{"formula": "α-Al₂O₃", "case": "Cl in an interstitial position (Clᵢ)", "xc": "DD-RSH-CAM", "remark": "this charge state isn't settled", "Cl–O nearest-neighbour bond length for charge +5 [Å]": 1.48, "Cl–O nearest-neighbour bond length for charge +3 [Å]": 1.73}